First-principles data

LaLuNb2S8 (I-4); TM (remark: doubtful: the cell and its end members may not have kept one structure); mixing energy relative to LaNbS4 and LuNbS4 in the I41/a structure: 8.959 meV atom⁻¹